Simulation summary

Task: estimate the HSE06 result for a neutral W-on-Pd antisite (site 3 of 5) in WMnPd14 (P4/mmm) (32-atom cell).
Answer: density of states within about 0.4 eV of the Fermi level 0.505 states/eV per atom, spin polarisation near the Fermi level -4.59 %, net spin moment of the cell 8.486 μB and largest spin moment on one atom 4.467 μB

Q: What does r2SCAN give for a neutral tantalum antisite on the magnesium site in tetragonal MgTaIr2 (#123) (32-atom host supercell)?
A: The density of states within about 0.4 eV of the Fermi level is 0.533 states/eV per atom.

Q: What does HSE06 give for tetragonal Y2CoPdC (#123)?
A: The density of states within about 0.4 eV of the Fermi level is 0.352 states/eV per atom.

Task: estimate the N12 result for tetragonal CoNi6Cu (#123).
Answer: density of states within about 0.4 eV of the Fermi level 1.323 states/eV per atom, spin polarisation near the Fermi level -59.10 % and largest spin moment on one atom 1.634 μB

Task: estimate the PBEsol result for skutterudite BaFe4Sb12.
Answer: density of states within about 0.4 eV of the Fermi level 0.745 states/eV per atom, spin polarisation near the Fermi level -42.11 % and largest spin moment on one atom 0.496 μB

Task: estimate the SCAN+rVV10 result for Tl2VCl6 (Fm-3m).
Answer: density of states within about 0.4 eV of the Fermi level 0.433 states/eV per atom, spin polarisation near the Fermi level 100 % and largest spin moment on one atom 1.135 μB

Task: estimate the LDA result for a neutral titanium-site vacancy in cubic TiAl7 (#225) (32-atom host supercell).
Answer: density of states within about 0.4 eV of the Fermi level 0.512 states/eV per atom

Q: What does mBEEF give for trigonal GaAl3N3As (#156)?
A: The density of states within about 0.4 eV of the Fermi level is 0.082 states/eV per atom.

Task: estimate the r2SCAN result for tetragonal CaCo2SiGe (#107).
Answer: density of states within about 0.4 eV of the Fermi level 0.440 states/eV per atom

Q: What does PBEsol give for a neutral palladium-site vacancy (next to 10 Pd and 2 Y) in cubic YPd7 (#225) (32-atom host supercell)?
A: The density of states within about 0.4 eV of the Fermi level is 1.037 states/eV per atom.

Q: What does r2SCAN give for cubic AgAu3GeSb3 (#221)?
A: The density of states within about 0.4 eV of the Fermi level is 0.452 states/eV per atom.

Task: estimate the PBEsol result for a neutral tantalum antisite on the titanium site (site 4 of 4) in monoclinic Ti4TaRu3Cu2 (#8) (30-atom host supercell).
Answer: density of states within about 0.4 eV of the Fermi level 0.670 states/eV per atom

Q: What does r2SCAN give for Ca substituting for Ba (site 1 of 2) in NaBa3Ru2O9 (P-3m1) (1 in 6)?
A: The density of states within about 0.4 eV of the Fermi level is 0.637 states/eV per atom.

Task: estimate the vdW-DF result for a neutral Rh-on-Ga antisite in Li2RhGa (F-43m) (32-atom cell).
Answer: density of states within about 0.4 eV of the Fermi level 0.406 states/eV per atom

Task: estimate the MVS result for Pd5Cu3 (Cmmm).
Answer: density of states within about 0.4 eV of the Fermi level 0.854 states/eV per atom

Q: What does r2SCAN give for barium incorporated on the lanthanum sublattice in orthorhombic La2Pt3GaSi4 (#21) (1 of 6 replaced)?
A: The density of states within about 0.4 eV of the Fermi level is 0.329 states/eV per atom.

Task: estimate the LDA result for orthorhombic ZrMo3S8 (#44).
Answer: density of states within about 0.4 eV of the Fermi level 0.308 states/eV per atom

Q: What does HSE06 give for orthorhombic HfTi7C2N2 (#25)?
A: The density of states within about 0.4 eV of the Fermi level is 0.398 states/eV per atom.

Task: estimate the HSE06 result for trigonal Ga2Al2AsSb3 (#156).
Answer: density of states within about 0.4 eV of the Fermi level 0.028 states/eV per atom

Task: estimate the PBEsol result for W substituting for Mo in VMoO5 (P4/n) (1 in 4).
Answer: density of states within about 0.4 eV of the Fermi level 0.246 states/eV per atom, spin polarisation near the Fermi level 21.55 % and largest spin moment on one atom 0.359 μB

Task: estimate the r²SCAN+SOC result for lead incorporated on the tin sublattice (site 4 of 4) in monoclinic Ag9Cu3Sn4 (#6) (1 of 8 replaced) (remark: doubtful).
Answer: density of states within about 0.4 eV of the Fermi level 0.279 states/eV per atom

Task: estimate the BLYP result for cubic Pt (#225).
Answer: density of states within about 0.4 eV of the Fermi level 1.526 states/eV per atom

Task: estimate the BLYP result for palladium incorporated on the copper sublattice in tetragonal Ni2CuAl3 (#123) (1 of 4 replaced).
Answer: density of states within about 0.4 eV of the Fermi level 0.304 states/eV per atom

Task: estimate the r2SCAN result for hexagonal Sc2Zn3Al (#194).
Answer: density of states within about 0.4 eV of the Fermi level 0.698 states/eV per atom